Calculated properties

| Compound | Space group | Method | ΔE_f [eV atom⁻¹] |
|---|---|---|---|
| B₆As | R-3m | PBEsol+D3(BJ) | -0.17 |